Simulation summary

When an In atom (bonded to 6 O at 2.09 to 2.35 Å) in amorphous form of InGaZnO4 (defect-free, quenched sample 8) is calculated with r²SCAN with semicore states (remark: such values missed their lab check, which had only other elements; a learned potential made the glass), the ¹¹⁵In NMR quadrupolar coupling parameter C_Q is 162 MHz.